[the relaxation of a second structure type (r2SCAN+rVV10)] chalcopyrite CdGeAs₂ [I4̄2d]: ΔEg (DFT) for the transition to the α-NaFeO₂-type phase = -0.16 eV, volume change on transformation to the α-NaFeO₂-type structure = -18.2 %
[the relaxation of a second structure type (r2SCAN)] tetragonal BeGeAs₂ [I4̄2d]: ΔEg (DFT) for the transition to the α-NaFeO₂-type phase = -0.92 eV, volume change on transformation to the α-NaFeO₂-type structure = -15.0 %
[the relaxation of a second structure type (r2SCAN+rVV10)] tetragonal AgInSe₂: ΔEg (DFT) for the transition to the α-NaFeO₂-type phase = -0.37 eV, volume change on transformation to the α-NaFeO₂-type structure = -19.7 %
[the relaxation of a second structure type (r2SCAN+rVV10)] tetragonal In₂BiSb [I4̄2d]: ΔEg (DFT) for the transition to the α-NaFeO₂-type phase = 0.00 eV, volume change on transformation to the α-NaFeO₂-type structure = -20.2 %